LaH3 (lanthanum trihydride) in P63/mmc by r2SCAN meta-GGA -> atomic volume 12.3 Å3/atom